MgCd6Se6Te (R3m), neutral Cd vacancy (site 6 of 6), 42-atom cell, from the pure elements by PBEsol => formation energy 3.37 eV
URhSn (P-62m), neutral Sn vacancy, 27-atom cell, from the pure elements by SevenNet-l3i5 (machine-learned potential) => formation energy 1.67 eV
AlPd6Ta (P4/mmm), neutral O interstitial defect, 32-site supercell, all Δμ = 0 relative to the elemental phases by PBEsol => formation energy 0.16 eV
As5Ga4In2Sb (C2), neutral vacancy on the Ga sublattice (next to 3 As and 1 Sb), 24-site supercell, all Δμ = 0 relative to the elemental phases by PET-MAD-S 1.6 (machine-learned potential) => formation energy 2.69 eV
Nb2WAlC2 (P3m1), neutral Nb vacancy (site 4 of 4), 48-atom cell, from the pure elements by TM (remark: doubtful: it includes the strain energy of another functional's geometry) => formation energy 4.74 eV
NbWMoCo5 (Amm2), neutral Mo-on-W antisite, 32-atom cell, from the pure elements by r2SCAN => formation energy -0.01 eV
In3La12Mg (P4/mmm), neutral vacancy on the La sublattice (site 4 of 5), 32-site supercell, all Δμ = 0 relative to the elemental phases by r2SCAN+SOC (remark: doubtful: it includes the strain energy of another functional's geometry) => formation energy 1.29 eV
Nb3V8Zr (P3m1), neutral vacancy on the Nb sublattice (next to 3 Nb, 12 V and 1 Zr), 36-site supercell, all Δμ = 0 relative to the elemental phases by PBEsol => formation energy 5.43 eV
CNO2Y4 (I4/mmm), neutral N antisite on the C site, 32-site supercell, all Δμ = 0 relative to the elemental phases by LDA (remark: doubtful: it includes the strain energy of another functional's geometry) => formation energy -3.28 eV
Bi4As2S3 (P-3m1), neutral As-on-Bi antisite (3-fold site), 36-atom cell, from the pure elements by r2SCAN+D3(BJ) => formation energy 0.82 eV
AuY2Zn7 (P-4m2), neutral vacancy on the Zn sublattice (site 4 of 5), 30-site supercell, all Δμ = 0 relative to the elemental phases by PET-MAD-S 1.6 (machine-learned potential) (remark: doubtful: it relaxed to a cell whose proportions differ from the given one's by over 8%) => formation energy 0.85 eV
CsNaTlBi (R3m), neutral Tl interstitial, 32-atom cell, from the pure elements by LDA (remark: doubtful: it includes the strain energy of another functional's geometry) => formation energy 0.46 eV
RbK3Na2As2 (P3m1), neutral Na-on-K antisite (next to 4 As, 3 K, 3 Na and 1 Rb), 32-atom cell, from the pure elements by r2SCAN => formation energy 0.10 eV
HfMoRhZr (P4mm), neutral vacancy on the Mo sublattice, 32-site supercell, all Δμ = 0 relative to the elemental phases by r2SCAN => formation energy 1.98 eV
AuBi2Zr6 (P31m), neutral H interstitial defect, 27-site supercell, all Δμ = 0 relative to the elemental phases by r2SCAN+SOC (remark: doubtful: it includes the strain energy of another functional's geometry) => formation energy -0.60 eV
RuRhAl2 (Fm-3m), neutral Rh vacancy, 32-atom cell, from the pure elements by HSE06 (remark: doubtful: it includes the strain energy of another functional's geometry) => formation energy 3.75 eV
C4HfMoZr2 (R3m), neutral Zr antisite on the Hf site, 32-site supercell, all Δμ = 0 relative to the elemental phases by PBEsol (remark: doubtful: the cells may differ in a second way, such as a distortion that only some of them made, so their differences needn't come from the stated change) => formation energy 0.09 eV
Ca2GaP3Pd7 (I-4m2), neutral Ca antisite on the Pd site (site 3 of 4), 26-site supercell, all Δμ = 0 relative to the elemental phases by r2SCAN => formation energy 0.49 eV
Au5GaSc6 (C2/m), neutral N interstitial defect, 36-site supercell, all Δμ = 0 relative to the elemental phases by PBEsol => formation energy -1.59 eV
CaCuLaSe2Te (Cmcm), neutral vacancy on the Ca sublattice, 36-site supercell, all Δμ = 0 relative to the elemental phases by HSE06 (remark: doubtful: it includes the strain energy of another functional's geometry) => formation energy 5.56 eV
H2KO2P (C2/c), neutral vacancy on the H sublattice, 24-site supercell, all Δμ = 0 relative to the elemental phases by HSE06 => formation energy 1.50 eV
La9Co2Sn3 (P-3m1), neutral Sn vacancy (site 1 of 2), 28-atom cell, from the pure elements by HSE06 (remark: doubtful: it includes the strain energy of another functional's geometry) => formation energy 3.86 eV
F6HgNaRb (P312), neutral native Rb interstitial, 27-site supercell, all Δμ = 0 relative to the elemental phases by MS1 (remark: doubtful: it includes the strain energy of another functional's geometry) => formation energy -5.26 eV
YRhBi2 (P4/nmm), neutral Rh vacancy, 32-atom cell, from the pure elements by SevenNet-0 (machine-learned potential) => formation energy 0.41 eV